## intermetallic Mn₃Co₄ (I4/mmm, #139)
DFT (r2SCAN) results
remark: doubtful: it includes the strain energy of another functional's geometry
formation energy: -0.1 eV/atom

## SnPt3Te8 (P-3m1)
r2SCAN+D3(BJ) results
formation energy: -0.4 eV/atom

## Sn₂ZrS₃Te₃ (P3m1, #156)
SCAN results
remark: doubtful: it includes the strain energy of another functional's geometry
formation energy: -0.6 eV/atom

## intermetallic CoPt₄Cu₃ (P3m1, #156)
PET-OMat-S (machine-learned potential) results
formation energy: -0.1 eV/atom